Calculated properties

rev-vdW-DF2 predicts that an adlayer of MoCp on Mo(111) (1.2 nm² cell) has a φ (coverage 3.3 nm⁻²) of 3.61 eV and a q_Bader per adsorbate (average, 3.3 nm⁻²) of -0.36 e.
scalar-relativistic Hartree-Fock gives an isolated pair of neutral Fe and Kr atoms (lowest electronic state found, relative to the separate atoms) (remark: not checked against measurements) an interatomic potential energy U(r) at r = 0.6 Å of 866.8 eV, an interatomic potential energy U(r) at r = 0.7 Å of 511.8 eV, an interatomic potential energy U(r) at r = 0.8 Å of 307.8 eV, an interatomic potential energy U(r) at r = 0.9 Å of 188.2 eV, an interatomic potential energy U(r) at r = 1 Å of 121.0 eV and an interatomic potential energy U(r) at r = 1.1 Å of 79.19 eV.
rev-vdW-DF2 predicts that AlCl3I adspecies on the Al termination of Al3Ta(110) (remark: this method missed its lab check; some starts fell apart, so it may be short-lived) has a formation energy referenced to solid Al and gas-phase HCl, HI and H2 of -6.11 eV.
hybrid DFT (HSE06) gives a selenium-for-oxygen substitution in alpha-Al2O3 [R-3c] (net spin 1 μB at charge +1 and 0 μB at charge 0) (remark: one charge is never the lowest (negative U); such values missed their lab check) an emission linewidth at 0 K for electron capture by the +1 charge state of 0.73 eV and an emission FWHM at 0 K for hole capture in charge state 0 of 0.68 eV.
DFT (r2SCAN) predicts that InP [F-43m] (in tension along [221], other stresses relaxed) has a volumetric strain at a tensile strain of 1% of 0.5 %, a volumetric strain at a tensile strain of 2.5% of 1.2 %, a volumetric strain at a tensile strain of 5% of 2.5 %, a volumetric strain at a tensile strain of 7.5% of 3.6 %, a volumetric strain at a tensile strain of 10% of 4.8 % and a volumetric strain at a tensile strain of 12.5% of 5.8 %.
DFT (r2SCAN) predicts that an O atom (neighbours Ga at 1.84 Å (which has 5 O), Ga at 1.84 Å (3 O), Zn at 2.00 Å (4 O); 2.93 Å from the defect) at an O vacancy (charge +1; the missing O was bonded to 2 Ga and 1 Zn; nearest metals Ga at 1.4 Å, Ga at 1.8 Å, Zn at 2.6 Å, Ga at 3.5 Å and Zn at 3.6 Å) in amorphous Ga-Zn oxide (Ga:Zn = 2:1) (remark: not checked against measurements; a learned potential made the glass; this form is never the stable one in HSE06) has an isotropic ¹⁷O hyperfine constant a_iso of -57.1 MHz, a principal ¹⁷O HFCC (smallest in magnitude) of -46.6 MHz, an intermediate-magnitude principal value of the ¹⁷O hyperfine tensor of -47.1 MHz and a ¹⁷O hyperfine tensor eigenvalue of greatest magnitude of -77.6 MHz.
DD-r2SCAN gives a rhodium-for-silicon substitution in zinc-blende SiGe (an ordered alloy, in its lowest form at each charge) (remark: the same atoms are lower as another defect; the spin is unsure; not checked against measurements) a relaxation volume in charge state -1 with the Fermi level at the valence band maximum of -2.1 Å^3, a charge-state -1 relaxation volume, Fermi level pinned to the conduction band edge of 0.6 Å^3, a lowest (most negative or least positive) strain derivative of the formation energy among defect orientations, (001) biaxial tension, charge state -1, Fermi level at the valence band maximum of -68 meV/%, a largest (most positive) strain derivative of the formation energy among defect orientations, (001) biaxial tension, charge state -1, Fermi level at the valence band maximum of 56 meV/%, a rate of change of the formation energy with uniaxial-stress tensile strain along [110], q = -1, Fermi energy at the valence band edge, lowest value over orientations of -123 meV/% and a strain coefficient of the formation energy (tension positive) for uniaxial loading along [110] with free lateral relaxation, most positive over orientations, charge -1, Fermi level at E_V of 57 meV/%.
CCSD(T)//ωB97X-D3(BJ) gives the gas-phase dissociative ionization e⁻ + TeMe(NHMe) → Te(NHMe)⁺ + CH3 + 2 e⁻ (remark: not checked against measurements; a ground state's spin is unsure) a minimum energy thermochemically required for the reaction at 0 K of 9.81 eV.
HSE06 on r2SCAN geometries predicts that a Zn atom (neighbours O at 1.97, 1.97 and 2.07 Å; H at 1.61 Å; nearest metal Zn at 2.63 Å; 1.61 Å from the defect) at interstitial H (charge -1; as H on metal; nearest metals Zn at 1.6 Å, Zn at 1.7 Å, In at 2.7 Å, Zn at 2.7 Å and In at 2.8 Å) in amorphous ternary oxide containing indium and zinc in a mole ratio of 1 to 3 (remark: such values missed their lab check; a learned potential made the glass; usually not the lowest form at this charge) has an electric quadrupole interaction constant C_Q(⁶⁷Zn) of 17.3 MHz and a quadrupolar asymmetry parameter η_Q of 0.26.
DFT (r2SCAN) predicts that an O atom (bonded to 3 Ga; 3.54 Å from the defect) at interstitial H (charge -1; as a hydroxyl; nearest metals Zn at 2.4 Å, Ga at 2.4 Å, Ga at 2.9 Å, Ga at 3.1 Å and Ga at 3.6 Å) in amorphous ternary oxide containing gallium and zinc in a mole ratio of 5 to 1 (remark: such values missed their lab check; a learned potential made the glass; metals trap two of the electrons, and in HSE06 such forms are almost never as stable as charge +1; includes a lasting rearrangement of the glass) has a ¹⁷O NMR quadrupolar coupling parameter C_Q of 5.93 MHz and a quadrupolar asymmetry parameter η_Q of 0.15.
r2SCAN+rVV10 gives isopropanol adsorbed on amorphous SiO2 with 4.1×10¹⁴ OH/cm² (1.45 nm² cell) (remark: not checked against measurements; one patch of a glass that a learned potential made; the slab has a lower form) a molecular adsorption energy (negative if bound) of -1.09 eV.
TASK on r2SCAN+rVV10 geometries predicts that Nb-substituted 2H-WS2 (P63/mmc, 3.12% of W replaced, N_Nb = 5.7×10²⁰ cm⁻³) (bulk layered crystal, periodic array of neutral dopants, at the undoped r2SCAN+rVV10 lattice, no spin-orbit coupling) (remark: not checked against measurements) has a number of free holes contributed by each dopant atom of 1.
hybrid DFT (HSE06) gives a Hf atom (bonded to 7 O at 2.04 to 2.29 Å; 6.4 Å into the orthorhombic Hf0.5Zr0.5O2 from the interface) in a stack of orthorhombic Hf0.5Zr0.5O2(100) film on an amorphous Al2O3 substrate (remark: one small model of the interface; the alloy is an ordered stand-in) a net charge on Hf from ground-state IAO population analysis of 1.55 e.
PBEsol ΔSCF on r2SCAN+rVV10 geometries predicts that a surface Co atom (bonded to 7 Si, and to W of the adsorbate; 0.6 Å below the adsorbate-free surface's top heavy atom) beside reacted W(CO)6 (split into C5O5W (on Co and Si) and CO (on Co)) on uncovered (111) face of CoSi2 with a terminal silicon–cobalt–silicon trilayer (coverage 0.91 per nm²) (remark: its lab check passed, but had no case like this; other products may be lower) has a Co 2p3/2 relative binding energy (substrate line set to zero) of -0.18 eV.
DFT (r2SCAN) gives TiSi2 [Fddd] (C54 structure, axes b < a < c, in tension along [101], other stresses relaxed) a d_min(Si–Si) at peak stress (neighbor pairs of the unstrained lattice) of 2.45 Å, a length of the longest original Si–Si bond at the stress maximum of 2.84 Å, a shortest Ti–Si bond length at peak stress among bonds present in the unstrained crystal of 2.63 Å and a largest separation of initially neighbouring titanium and silicon atoms at the highest stress reached of 2.90 Å.
PBEsol on r2SCAN geometries predicts that a molybdenum-for-aluminum substitution in NiAl [Pm-3m] (rich limits set by the pure elements or spontaneous vacancies, ignoring other compounds) (remark: not checked against measurements) has a dissolution energy of Mo from bulk Mo (Ni-rich) of 0.96 eV and a dissolution energy of Mo from bulk Mo (Al-rich) of 2.08 eV.
optB88-vdW//r2SCAN+rVV10 gives the reaction Si-H* + MoCp2H2 → Si-MoH2(C5H5)* + CpH (MoCp2H2 = bis(cyclopentadienyl)dihydridomolybdenum) on Si(100)-(2×1), with one H on each dimer atom (1.18 nm² cell) (remark: not checked against measurements) an energy of the adsorbed products relative to the separated reactants of 0.48 eV, a reaction energy from the separated reactants to the separated products of 1.77 eV, a reaction energy between isolated reactants and isolated products, surface annealed of 0.74 eV and a reaction energy for desorption of the gaseous product of 1.29 eV.
DLPNO-CCSD(T)/CBS//B3LYP-D4 plus ωB97M-V/SMD solvation predicts that the aqueous-phase reaction of F⁻ with Si(OH)3-SiH3 (Si cluster model) that breaks the Si-Si bond (3 further explicit waters, etchant at 1 mol/L, associative path) (remark: this method missed its lab check) has a Gibbs energy of activation at 25 °C taken as the largest increase from the reactants or any preceding minimum of 55.3 kJ/mol and a log10 k (Eyring, per bond, k in s⁻¹, 25 °C, 1 M etchant) of 3.1.
rev-vdW-DF2//r2SCAN+rVV10 gives ZnCl2 adsorption on clean Ia-3 In2O3(111) (coverage 0.56 per nm², intact) (remark: not checked against measurements) an adsorption energy, defined as E(adsorbate/surface) − E(surface) − E(free adsorbate) of -1.92 eV.
rev-vdW-DF2//r2SCAN+rVV10 gives the reaction Zn(py)* + 2 Cl* → Zn vacancy + ZnCl2(py)(g) (py = pyridine) at a top Zn atom (originally bonded to 4 Cl) on δ-ZnCl2(100) surface (1.82 nm² cell) (remark: not checked against measurements) an etch product desorption energy of 1.98 eV.
r2SCAN ΔSCF on r2SCAN+rVV10 geometries predicts that a C atom (bonded to 3 H and N, and to Ru of the surface; one of 4 alike) of intact adsorbed Ta(NMe2)5 on clean (110)-oriented RuAl surface (coverage 1.00 per nm²) (remark: not checked against measurements; at best metastable, as a reacted form is lower) has a C 1s core-electron binding energy shift ΔCEBE relative to C with 3 H and N as bonded neighbours in Ta(NMe2)5 vapour, after adding the work function of the surface without the adsorbate of -0.76 eV, an initial-state part of the C 1s shift (relative to C bonded to 3 H and N in gaseous Ta(NMe2)5, after adding the adsorbate-free surface's work function) of 1.83 eV and a final-state (screening) part of the C 1s shift (relative to C bonded to 3 H and N in gaseous Ta(NMe2)5, after adding the adsorbate-free surface's work function) of -2.59 eV.
DFT (r2SCAN) predicts that In-Ga-Zn-O in the amorphous phase, cation composition In:Ga:Zn = 10:1:1 (remark: a learned potential made the glass) has a fraction of gallium atoms in 4-fold coordination of 64 %, a fraction of gallium atoms in 5-fold coordination of 31 % and a fraction of gallium atoms in 6-fold coordination of 5 %.
optB88-vdW//rev-vdW-DF2 predicts that the reaction Co(CH3)Cl* → CoCl* + CH3* on Co(0001) (remark: this method puts whole depositions too far uphill) has a ΔE of reaction with adsorbates at infinite separation of 0.03 eV.
r2SCAN+rVV10 predicts that a C atom (in C9H21O6Ti; bonded to H, O and 2 C; one of 2 alike) of the adsorbed product of the step O-Ti(OiPr)3* + O3 → O-Ti(OiPr)2(OCMe2-OOOH)* (earlier: Ti(OiPr)4 binds at O-H and loses OiPr as iPrOH) on hydroxylated anatase TiO2(001), with 4.7 terminal OH per nm² (coverage 0.78 per nm²) (remark: the real surface's full reconstruction is left out; the product may have lower forms) has a C-H bond distance of 1.10 Å, a C-O bond distance of 1.42 Å, an interatomic distance between bonded C atoms of 1.52 Å and a height along the surface normal, measured from the adsorbate-free slab's topmost heavy atom of 2.9 Å.